- monoclinic HfO2, pair made of N on the O site and Lu on the Hf site: HSE06 binding energy of the complex for E_F at midgap (positive = bound) -0.40 eV, binding energy of the complex for E_F at the CBM (positive = bound) -0.40 eV, binding energy of the complex for neutral defects (positive = bound) 1.48 eV